{"formula": "SnTiS4", "sg": "#82", "case": "neutral vacancy on the tin sublattice, relative to the pure elements, supercell of 30 atoms", "xc": "DFT (PBE)", "remark": "doubtful: it includes the strain energy of another functional's geometry", "defect formation enthalpy ΔHf [eV]": 2.1}
{"formula": "WTaTe4", "sg": "#187", "xc": "revPBE", "remark": "doubtful: it includes the strain energy of another functional's geometry", "E_form [eV per atom]": -0.2}
{"formula": "HfC", "sg": "#139", "case": "sulfur-on-carbon substitution, 1-in-16 doping, with +1% equibiaxial strain parallel to (001)", "xc": "DFT (PBE)", "remark": "doubtful: it includes the strain energy of another functional's geometry", "substitution energy [eV]": -0.6}
{"formula": "PbS", "sg": "P63mc", "case": "(10-10) surface, 14.2 Å film", "experimental value": "PbS (Fm-3m): electron affinity 4.6 eV (300 K)", "xc": "DFT-LDA", "electron affinity (EA) [eV]": 4.6}